DFT results

Compound & Case & Functional & Remark & Quadrupole coupling C_Q of ⁶⁷Zn [MHz] \\
\hline
a-InGaZnO4 obtained at a quenching rate of 270 K ps⁻¹ & Zn atom (bonded to 4 O at 1.91 to 2.16 Å), quenched sample no. 5, free of defects & LAK on r²SCAN geometries & such values missed their lab check; a learned potential made the glass & 19.0 \\